First-principles data

V₄O₂HF₇ [No. 1] by PET-OMat-S (machine-learned potential) => average volume per atom 12.4 Å^3/atom
Ca₂PF [No. 59] by DFT (r2SCAN) => calculated minimum vertical band gap 1.459 eV
NiCeSi₄ [No. 63] by OFR2 (remark: doubtful: the average over energy may be far from the value at the Fermi level itself, and can even change the other way) => electronic DOS in a window of about ±0.4 eV centered on the Fermi energy 0.672 states/eV per atom
V₂Sc(110) slab [No. 139], 11.2 Å thick by hybrid DFT (HSE06) => work function Φ 3.99 eV